formula & space group & method & remark & result \\
\hline
Ca1 Ge1 S2 & Pmn2$_{1}$ & DFT-r2SCAN & - & E$_{f}$ -1.29 eV/atom \\
strontium ruthenium oxide Sr$_{2}$Ru$_{7}$O$_{18}$ & P$\bar{1}$ & DFT-r2SCAN & - & maximum integrated spin magnetization within an atomic sphere 1.25 μ_B \\
Y$_{2}$AuGa intermetallic & P4/mmm & DFT-r2SCAN & - & plasma energy ħω_p 4.44 eV; Fermi velocity v$_{F}$ (rms) 6.11 ×10⁵ m/s; resistivity–mean free path product (ρλ) 16.0 ×10⁻¹⁶ Ω m²; lowest Drude plasma frequency 4.36 eV; maximum Drude plasma frequency 4.58 eV; resistivity × MFP along the best axis 15.0 ×10⁻¹⁶ Ω m² \\
ordered BaTe$_{0.75}$S$_{0.25}$ & P2/c & r²SCAN+rVV10 & - & mean Ba Bader volume 29.4 Å3; mean Te Bader volume 54.7 Å3; mean S Bader volume 41.8 Å3 \\
half-Heusler HoPdSb & - & DFT-HSE06 & 4f levels left out & calculated band gap E$_{g}$ 0.43 eV \\
lithium tartrate (C$_{4}$H$_{4}$Li$_{2}$O$_{6}$) & Cc & r²SCAN+rVV10 shifted to the HSE06 gap & - & n$_{∞}$ 1.58; high-frequency dielectric constant ε$_{∞}$ 2.50; real refractive index (589 nm) 1.60; long-wavelength birefringence 0.118; optical anisotropy Δn (589 nm) 0.123; reciprocal dispersive power 61 \\
thallium barium chromium fluoride TlBa$_{2}$Cr$_{2}$F$_{11}$ & I4/mmm & r²SCAN+U & - & in-plane electron effective mass m*$_{ab}$ 11 m_e; conduction-band effective mass along c 6.7 m_e \\
AgAl$_{6}$ intermetallic & R$\bar{3}$m & DFT-r2SCAN & - & imaginary part of the dielectric constant due to interband transitions at 0.5 eV 248; imaginary part of the dielectric constant due to interband transitions at 0.75 eV 140; imaginary part of the dielectric constant due to interband transitions at 1 eV 92; imaginary part of the dielectric constant due to interband transitions at 1.25 eV 62; imaginary part of the dielectric constant due to interband transitions at 1.5 eV 42; imaginary part of the dielectric constant due to interband transitions at 2 eV 28 \\